Calculated properties

PBEsol gives Cs2KAlCl6 [Fm-3m] a Hill shear modulus of 9.86 GPa, a Young's modulus (Voigt–Reuss–Hill average) of 25.58 GPa, a stiffness matrix element C11 of 45.27 GPa, a stiffness matrix element C12 of 8.81 GPa and a stiffness matrix element C44 of 6.37 GPa.
r2SCAN+rVV10 gives Mn₃ZnS₂Te₂ [Pm, no. 6] (+2.4% shear strain between [001] and [010]) a calculated VBM–CBM gap of 1.4 eV.